DFT results

[PBEsol ΔSCF on r²SCAN+rVV10 geometries] (0001) surface of AlN with three fluorine atoms for every four outermost aluminum atoms, surface Al atom (bonded to 3 N and F; 1.8 Å below the adsorbate-free surface's top heavy atom) beside intact adsorbed EtSH, adsorption density 1.00 nm⁻² (remark: its lab check passed, but had no case like this; the slab has an unscreened polarization field; the slab's own field lowers the top's lines by roughly 0.55 eV against the substrate's; a bond of the surface opens): Al 2p3/2 BE shift from the substrate signal = 0.81 eV
[HSE06 ΔSCF on r²SCAN+rVV10 geometries] bare a-Al₂O₃, surface Al atom (bonded to 4 O, and to Cl of the adsorbate; 1.0 Å below the adsorbate-free surface's top heavy atom) beside intact adsorbed BCl3, adsorption density 0.90 nm⁻² (remark: its lab check passed, but had no case like this; one small patch, and a learned potential made the glass; at best metastable, as a reacted form is lower; a bond of the surface opens): Al 2p3/2 BE shift from the substrate signal = 0.95 eV